We ran DFT-r2SCAN on Ag8AuIn2 (space group C2/m) and found that its interband ε2 (0.5 eV) is 105, its interband ε2 (0.75 eV) is 48, its interband ε2 (1 eV) is 26, its interband ε2 (1.25 eV) is 16, its interband ε2 (1.5 eV) is 11 and its interband ε2 (2 eV) is 9.5. We ran DFT-r2SCAN on Fe6CoAl (space group P4/mmm) and found that its interband ε2 (3 eV) is 14 and its interband ε2 (5 eV) is 5.6.